compound  space group  case  functional  remark  RPBE dissociative adsorption energy of NH3 (adjacent fragments) [eV]
ErScBi2  No. 164  (10-10) surface  RPBE  on (10−10), N next to Er and Sc, H to Bi  -0.76